DFT results

Q: What does scalar-relativistic LDA give for a two-atom system of uncharged Te and Hg in free space (lowest state found, impact parameter b = 0, vs. Ecm) (remark: not checked against measurements)?
A: The r_min(E = 1000 eV) is 0.774 Å and the r_min(E = 3000 eV) is 0.570 Å.

Task: estimate the scalar-relativistic CCSD(T) result for a two-atom system of uncharged Li and Se in free space (lowest state found, impact parameter b = 0, vs. Ecm) (remark: not checked against measurements).
Answer: r_min(E = 1000 eV) 0.2793 Å and r_min(E = 3000 eV) 0.1656 Å

Q: What does scalar-relativistic r2SCAN give for a two-atom system of uncharged La and Pt in free space (lowest state found, impact parameter b = 0, vs. Ecm) (remark: not checked against measurements)?
A: The r_min(E = 300 eV) is 1.019 Å, the r_min(E = 1000 eV) is 0.773 Å and the r_min(E = 3000 eV) is 0.572 Å.

Task: estimate the scalar-relativistic MP2 result for an isolated pair of neutral Li and Ru atoms (lowest electronic state found, head-on collision, by centre-of-mass energy) (remark: not checked against measurements).
Answer: r_min(E = 1000 eV) 0.3198 Å and r_min(E = 3000 eV) 0.1861 Å

Task: estimate the scalar-relativistic Hartree-Fock result for an isolated pair of neutral H and Ge atoms (lowest electronic state found, head-on collision, by centre-of-mass energy) (remark: not checked against measurements).
Answer: r_min(E = 1000 eV) 0.1648 Å and r_min(E = 3000 eV) 0.0843 Å

Task: estimate the scalar-relativistic ωB97M-V result for a two-atom system of uncharged Cr and As in free space (lowest state found, impact parameter b = 0, vs. Ecm) (remark: not checked against measurements).
Answer: r_min(E = 1 eV) 1.793 Å, r_min(E = 3 eV) 1.690 Å, r_min(E = 10 eV) 1.503 Å, r_min(E = 30 eV) 1.277 Å, r_min(E = 100 eV) 1.013 Å and r_min(E = 300 eV) 0.776 Å

Task: estimate the scalar-relativistic ωB97M-V result for a two-atom system of uncharged Si and Ir in free space (lowest state found, impact parameter b = 0, vs. Ecm) (remark: not checked against measurements; lacks spin-orbit coupling, which matters here).
Answer: r_min(E = 1 eV) 1.618 Å, r_min(E = 3 eV) 1.566 Å, r_min(E = 10 eV) 1.445 Å, r_min(E = 30 eV) 1.269 Å, r_min(E = 100 eV) 1.032 Å and r_min(E = 300 eV) 0.804 Å

Q: What does scalar-relativistic PBE0 give for a two-atom system of uncharged Nb and I in free space (lowest state found, impact parameter b = 0, vs. Ecm) (remark: not checked against measurements)?
A: The r_min(E = 1 eV) is 2.038 Å, the r_min(E = 3 eV) is 1.957 Å, the r_min(E = 10 eV) is 1.784 Å, the r_min(E = 30 eV) is 1.552 Å, the r_min(E = 100 eV) is 1.250 Å and the r_min(E = 300 eV) is 0.968 Å.